H interstitial defect in amorphous InGaZnO₄, q = -1, H–Ga = 1.59 and 2.07 Å, nearest O at 2.56 Å from H / r2SCAN meta-GGA (remark: a learned potential made the glass; this method's wavenumbers just missed their lab check) / highest-frequency H vibrational mode (harmonic): 1762 1/cm / Bader net charge on hydrogen: -0.43 e